First-principles data

DFT-PBE gives hexagonal La2O3 (P-3m1) (remark: doubtful) a me* of 1.51 m₀.
DFT-r2SCAN gives a sheet of Sn3SSe5 (remark: doubtful) a me* of 0.33 m₀.
WC gives K3BrI2 (#164) a me* of 0.35 m₀.
DFT-PBE gives BaCaTi2O6 (#99) (+2% strain along the [110] axis, no transverse cell relaxation) (remark: doubtful) a me* of 0.74 m₀.
DFT-PBEsol gives Mg4CdZnO6 (#164) (+2% strain along the [11-20] axis, no transverse cell relaxation) a me* of 0.34 m₀.
DFT (LDA) gives SnSi7C8 (#8) (-4.5% strain along the [001] axis, no transverse cell relaxation) a me* of 0.35 m₀.
GLLB-SC predicts that SiO2 (#180) ((0001)-plane biaxial strain: -2%) has a me* of 0.56 m₀. Experimentally, SiO2 (amorphous) has an electron mass of 0.5 m_e (film, tunnelling effective mass, thermally grown thin oxide, Fowler-Nordheim tunnelling).
PBE+D3(BJ) gives SbSBr (#62) ((010)-plane biaxial strain: +1%) (remark: doubtful: the k-points may have missed a band edge, or a crossing of bands) a me* of 0.39 m₀.
DFT (LDA) predicts that ottemannite Sn2S3 ((010)-plane biaxial strain: +1%) (remark: doubtful) has a me* of 0.82 m₀.
DFT-PBE gives TaSbO5 (#10) a me* of 0.35 m₀.
WC predicts that LaLuAl2O6 (#44) has a me* of 0.85 m₀.
DFT-PBEsol gives Si2GeO6 (#5) a me* of 0.52 m₀.